Calculations on a P-on-S antisite defect (P_S) in rhombohedral CuGePS (R3m) with r2SCAN with HSE06 band edges yield a unpaired electrons (charge 0) of 1 and a unpaired electrons (charge -1) of 0.00.

Calculations on a substitutional Cr impurity at the Ga site (Cr_Ga) in monoclinic Ga2S3 (4a site at (0.16, 0.4, 0.49)) with r2SCAN with HSE06 band edges yield a unpaired electrons (charge +1) of 2, a unpaired electrons (charge 0) of 3, a unpaired electrons (charge -1) of 4 and a unpaired electrons (charge -2) of 5.

Calculations on a substitutional Al impurity at the Mg site (Al_Mg) in NiAs-type MgTe (P6_3/mmc) with r2SCAN+rVV10 with HSE06 band edges (remark: further charges may be stable) yield a unpaired electrons (charge +1) of 0.00 and a unpaired electrons (charge 0) of 1.

With r2SCAN with HSE06 band edges, we obtain for an O monovacancy (V_O) in rhombohedral Mg3TeO6 (R3) (Wyckoff 9b, (x, y, z) = (0.05, 0.37, 0.28)) (remark: further charges may be stable) a unpaired electrons (charge +2) of 0.00, a unpaired electrons (charge +1) of 1 and a unpaired electrons (charge 0) of 0.00.